First-principles data

breakdown of Ru(CH2CHCHCH2)(CO) already adsorbed on ruthenium (0001) into Ru(CH2CHCHCH2)* and CO* by rev-vdW-DF2 (remark: this method missed its lab check) -> activation barrier relative to the adsorbed reactant 0.77 eV
perovskite LaPdO3, at the r2SCAN equilibrium geometry, lattice constants ordered c < a < b by r2SCAN+SOC + Boltzmann transport with a constant relaxation time (remark: the same calculation in r2SCAN missed its lab check on Hall coefficients for a constant mean free path; the mean Hall coefficient's sign depends on the scattering that is assumed; so anisotropic that a polycrystal's value can lie far from the mean) -> ordinary Hall coefficient R_0 at 295 K in a weak field parallel to a (negative for electron-like carriers) -0.438 ×10⁻¹⁰ m³/C, ordinary Hall coefficient R_0 at 295 K in a weak field parallel to b (negative for electron-like carriers) 2.36 ×10⁻¹⁰ m³/C, low-field ordinary Hall coeff. (295 K, B ∥ c, n-type negative) 0.289 ×10⁻¹⁰ m³/C, ordinary R_H at 295 K (low-field limit, directional average, negative if electron-like) 0.737 ×10⁻¹⁰ m³/C